CdRbK3P2 [R3m] was studied in r2SCAN+D3(BJ) (remark: doubtful: it includes the strain energy of another functional's geometry), where its mixing energy relative to Rb4CdP2 and K4CdP2 in the R-3m structure equals 3.642 meV per atom.